Computed values

formula; method; result
O adsorbed on monolayer Mo on Ru/W(110) under -4.5% strain; PET-MAD (a learned potential); "O chemisorption energy at 1/4 ML -5.62 eV; differential O adsorption energy from 1/4 to 1/2 ML -4.65 eV; differential adsorption energy of oxygen on going from 1/2 to 1 monolayer -4.08 eV; frequency of the oxygen vibration normal to the surface at 1/4 ML coverage 509 cm⁻¹"
In_Si at the a-Ti0.50Si0.50/Si contact (plane 3, site 2, 4 Si neighbours, sample 26); PET-MAD (a learned potential, unrelaxed); E_seg relative to the bulk -0.607 eV
a (20-21) grain boundary in Ru with O in hole 3; LDA (SIESTA, unrelaxed, minimal basis); specific resistance γR 0.3509 fΩ m²
oxygen adlayer on Ni(111) with the second metal layer replaced by Co; BEEF-vdW (Quantum ESPRESSO); "O chemisorption energy at 1/4 ML -2.02 eV; differential O adsorption energy from 1/4 to 1/2 ML -1.04 eV; differential adsorption energy of oxygen on going from 1/2 to 1 monolayer 0.53 eV; frequency of the oxygen vibration normal to the surface at 1/4 ML coverage 490 cm⁻¹"